DFT results

## a single Ag adatom on monolayer WSe2 under 3% of biaxial tension
r2SCAN+rVV10 results
minimum adatom–Se distance at the TS of the lowest-barrier hop: 2.79 Å
adatom height at the transition state of the easiest hop, relative to the clean surface's outermost atom: 2.19 Å
Bader charge in the transition state (TS) of the easiest hop: 0.11 e
magnitude of the Hirshfeld atomic spin population N↑ − N↓ of the adatom at the easiest hop's saddle point: 0.58 Bohr magnetons

## In adatom on single-layer 1T-PtSe2
r2SCAN+rVV10 results
remark: may depend on the cell and k-mesh
d(ad–Se), shortest, most stable site: 2.99 Å
perpendicular height over the clean surface's highest atom, in the most favorable site: 2.13 Å
Bader charge q in the most favorable site: 0.62 e
absolute value of the Hirshfeld-projected spin moment on the adatom, most stable site: 0.00 Bohr magnetons